Formula, System, Functional, Smallest-magnitude principal value of the ¹³C hyperfine tensor [MHz], Intermediate-magnitude principal value of the ¹³C hyperfine tensor [MHz], Largest-magnitude principal value of the ¹³C hyperfine tensor [MHz], Core contribution to A_iso(¹³C) [MHz]
diamond (carbon), "S–S defect pair (S_C–S_C), charge -1, spin 1/2, about Cs symmetry, nucleus: C with 3 C at 1.52 to 1.55 Å and 1 S at 2.10 Å, 2.1 Å from the atom with the most spin", HSE06, 72.5, 72.8, 112, -14.5
4H-carborundum, "B–Mg defect pair (B_Si–Mg_Si), 4H polytype, charge -2, spin 1/2, on the quasi-cubic site of Si and the quasi-cubic site of Si, about C1 symmetry, nucleus: C with 4 Si at 1.87 to 1.90 Å, 2.88 Å from the atom with the most spin", HSE06, 7.26, 7.46, 26.1, -6.69